{"compound": "HfN", "space_group": "P63/mmc", "system": "-3% biaxial strain in the (0001) plane", "method": "PET-MAD-S 1.6 (machine-learned potential)", "frequency of the lowest Γ-point optical mode (negative values denote imaginary frequencies) [cm^-1]": 145.8}
{"compound": "MgCd4Se5", "space_group": "#119", "method": "PBEsol", "cell length a [Å]": 4.294, "cell parameter along the c axis [Å]": 30.16, "D_calc [g/cm^3]": 5.189, "average nearest-neighbour interatomic distance [Å]": 2.617}
{"compound": "KTi2CP", "space_group": "P4mm", "system": "-2.25% biaxial strain in the (110) plane", "method": "r2SCAN", "remark": "doubtful", "mean density of states in a window of roughly ±0.2 eV centred on EF [states/eV per atom]": 0.188}
{"compound": "SrCd", "space_group": "Pm-3m", "method": "PBE+D3", "bulk modulus K [GPa]": 23}
{"compound": "Cd2SSe", "space_group": "#129", "method": "HSE06", "calculated smallest direct gap [eV]": 1.504}
{"compound": "Ti2N2ClBr", "space_group": "#25", "method": "r2SCAN", "remark": "doubtful", "reciprocal of the direction-averaged inverse hole effective mass [m_0]": 0.351}
{"compound": "AgFeOSe", "space_group": "R3m", "method": "PET-OMat-S (machine-learned potential)", "cell volume per atom [Å^3/atom]": 16}
{"compound": "CdZn3SSe3", "space_group": "#160", "system": "+1% uniaxial strain parallel to [1-100]", "method": "LDA", "cell volume per atom [Å^3/atom]": 22}